DFT (r2SCAN) gives Li3Sn4Zn2 in P6_3/mmc a bulk modulus of 46 GPa.

r2SCAN+U gives NaO3 in Imm2 a bulk modulus of 30 GPa.

DFT (r2SCAN) gives BaNi2Si2 in I4/mmm a bulk modulus of 66 GPa.

DFT-PBEsol gives Bi2SrZn in I4/mmm a bulk modulus of 37 GPa.